Computed values

HSE06 run on interstitial oxygen close to the interface of m-ZrO2(001) with amorphous SiO2, 2.4 Å into the monoclinic ZrO2 from interface 1, bonded to 1 O at charge +2, bonded to 1 Si + 1 Zr at charge -2 (remark: one site in one model; a metastable level; includes a wider rearrangement of the stack; the defect moves or rebonds away from this site; not converged with the cell's size; its depth differs with its charge; this method missed its lab check) finished: transition level above valence band of monoclinic ZrO2 (+2/+1) = 3.36 eV, transition level below conduction band of monoclinic ZrO2 (+2/+1) = 1.85 eV, transition level above valence band of amorphous SiO2 (+2/+1) = 3.89 eV, transition level below conduction band of amorphous SiO2 (+2/+1) = 3.58 eV
r2SCAN run on amorphous In-Ga-Zn oxide (In:Ga:Zn = 1:4:1), O atom (bonded to 1 In and 2 Ga; 3.15 Å from the defect) at an O vacancy holding one H (charge -1; as H on metal; the missing O was bonded to 2 Ga; nearest metals Ga at 1.9 Å, Ga at 2.3 Å, Zn at 2.6 Å, Ga at 2.9 Å and Zn at 3.0 Å) (remark: such values missed their lab check; a learned potential made the glass; metals trap two of the electrons, and in HSE06 such forms are almost never as stable as charge +1) finished: quadrupole coupling C_Q of ¹⁷O = 5.20 MHz, field-gradient asymmetry η = 0.71
PBEsol ΔSCF on HSE06 geometries run on SiO2 layer on the (111) surface of silicon, O atom (bonded to 2 Si at 1.63 to 1.64 Å with an angle of 150°; 0.0 Å from the defect's centre; 4.2 Å into the amorphous SiO2 from the interface) at an O dangling bond (backed by one Si) (charge 0; spin moment 1 μB; 4.2 Å into the amorphous SiO2 from the interface) in a stack (remark: atoms' shifts narrowly missed their lab check; one small model of the interface; the mean of any spin-split line; atoms move off their sites; the defect has rebonded away from its first site) finished: core-level O 1s binding-energy shift (relative to the same atom without the defect) = -0.50 eV
r2SCAN on HSE06 geometries run on theta-alumina, N-N pair (NO–NO), charge -1, spin 1/2, on the O site with 3 Al at a mean 1.79 Å and the O site with 3 Al at a mean 1.79 Å, about C2h symmetry, nucleus: O with 3 Al at 1.78 to 1.87 Å, 2.92 Å from the atom with the most spin, mean of 4 alike (remark: this charge is never the stable one) finished: quadrupole coupling eQVzz/h of ¹⁷O = 2.83 MHz, net spin on the atom (in its Voronoi cell) = 0.006 electrons